First-principles data

compound, space group, case, theory, remark, result, measured
1T-titanium disulfide, -, -, r²SCAN+D3(BJ), without LO-TO splitting, highest phonon wavenumber at q = 0 (without LO–TO splitting) 380 cm^-1, -
SeTeZn2, P3m1, P = 0.5 GPa, RS-DDH, -, theoretical band-gap energy 1.5 eV, "ZnSe0.5Te0.5 (alloy, F-43m) at ambient pressure: band gap 2.3 eV"
Pd2Zn3, P-3m1, -, r²SCAN, -, density of electronic states g(E) within roughly 0.2 eV on either side of the Fermi level 0.348 states/eV per atom, -
Cu4HfIn2Ti, P4/mmm, -, DFT-LDA, -, density of electronic states g(E) within roughly 0.2 eV on either side of the Fermi level 0.419 states/eV per atom, -
Al2InN3, P-3m1, P = 1.5 GPa, GLLB-SC, -, theoretical band-gap energy 4.2 eV, -
strontium digermanide, R-3m, -, optPBE-vdW, -, formation energy from the elements -0.5 eV per atom, -
HfZrW4, F-43m, -, TPSS, -, formation energy from the elements -0.1 eV per atom, -
NbTiVW, F-43m, under biaxial strain of +0.75% in the (001) plane, vdW-DF3-opt2, -, density of electronic states g(E) within roughly 0.2 eV on either side of the Fermi level 1.669 states/eV per atom; Fermi velocity averaged over the Fermi surface 3.823 10⁵ m/s; E(ε) − E(0) 1.261 meV per atom; mean in-plane stress σ∥ (positive = tensile) 1.772 GPa, -
CuS2Y, P2/m, -, GGA-PBEsol, doubtful, static dielectric constant 16, -
HfO4V, I41md, -, r²SCAN, doubtful: the cell and its end members may not have kept one structure, mixing energy relative to VO2 and HfO2 in the P42/mnm structure 71.69 meV per atom, -
La2Ge2Se, R-3m, -, DFT-LDA, -, density of electronic states g(E) within roughly 0.2 eV on either side of the Fermi level 0.357 states/eV per atom, -
Au3Nb, P4/mmm, -, PET-MAD-S 1.6 (machine-learned potential), -, isotropic shear modulus μ (Hill approximation) 38.41 GPa; E_Hill 105.3 GPa; C11 208.2 GPa; C12 115.0 GPa; C13 106.3 GPa; C33 163.9 GPa, -